## hydroxylated α-Al2O3(0001) (15.3 bridging OH/nm²), ordered monolayer of the aminosilane C14H16F17NSi (O-H* + R-SiMe2(NMe2) → O-SiMe2R* + HNMe2, R = 1H,1H,2H,2H-perfluorodecyl), areal density 3.41 nm⁻², 2-molecule supercell
rev-vdW-DF2 results
remark: this kind of calculation missed its lab check; such tilts were far too large
tail tilt ⟨θ⟩ from the surface normal: 5.5 deg